When a (001) slab of barite-type barium tetrafluoroberyllate (terminated by F over F and Ba) is calculated with r2SCAN, the filled surface-state level above E_v is 0.35 eV and the half the trace of the surface stress tensor (tensile positive) is 0.5 N/m.
When a Sn-on-Sr antisite defect in Ruddlesden-Popper strontium orthostannate [#139] (defect formation energy minimized over growth conditions) is calculated with r2SCAN with HSE06 band edges (remark: further charges may be stable), the midgap formation energy is 1.66 eV.
When a P-for-Si substitution in triclinic Ca₂ZrTiSi₂O₁₀ [#2] (defect formation energy minimized over growth conditions) is calculated with r2SCAN with HSE06 band edges (remark: further charges may be stable), the formation energy in the +1 charge state with the Fermi level at the valence band maximum is -3.38 eV and the formation energy in the 0 charge state with the Fermi level at the valence band maximum is 0.47 eV.
We ran r2SCAN on the (001) surface of Ba2PdPtIn4 [Amm2] (ending in Ba over 2 In and Pt) and found that its vacuum work function is 2.2 eV.
When the Ge-vacancy pair (Ge_Ga–Va_Ga) in beta-gallium oxide is calculated with r2SCAN (remark: v_Ga can rearrange into a lower defect), the E_bind (Ge_Ga⁺ + Va_Ga⁻ → (Ge_Ga–Va_Ga)⁰, positive means attraction) is 0.70 eV and the E_bind (Ge_Ga⁺ + Va_Ga³⁻ → (Ge_Ga–Va_Ga)²⁻, positive means attraction) is 1.73 eV.
When a (101̄1) slab of rhombohedral Zr-Ru-In compound Zr₃Ru₄In [#166] (terminated by a half-occupied layer of In over Ru) is calculated with r2SCAN, the half the trace of the surface stress tensor (tensile positive) is 2.1 N/m.
We ran r2SCAN on a (0001) slab of hexagonal zirconium iron silicide (Zr₂Fe₃Si) [#194] (terminated by Si over Zr) and found that its vacuum work function is 4.2 eV.
When the N-H pair (N_O–Hᵢ) in C-type yttrium oxide is calculated with HSE06 (remark: the host may rearrange around N_O–H_i(+5); N_O–H_i(+5) may not be converged), the E_bind (Fermi level at the host's own trapped hole's level, positive means attraction) is -1.09 eV.
We ran HSE06 on a (110) slab of monoclinic KNdW₂O₈ (potassium neodymium tungstate) [#12] (terminated by O over O and KNdO₂, from the bulk band edges) (remark: 4f levels left out) and found that its ionization energy is 7.3 eV.
When a neutral B vacancy in BaZn3(BO3)2F2 [P-3] (B-rich) is calculated with r2SCAN, the E_f is 9.8 eV.
When H at an interstitial site in monoclinic mercury zinc telluride (Hg₂ZnTe₃) [#9] is calculated with HSE06, the (+/0) CTL above the VBM is 0.66 eV and the (+/0) CTL below the CBM is 0.00 eV.
We ran r2SCAN with HSE06 band edges on a C-for-O substitution in trigonal Ba₃P₆O₆N₈ [#147] (remark: further charges may be stable) and found that its unpaired electron count at charge -2 is 0.00.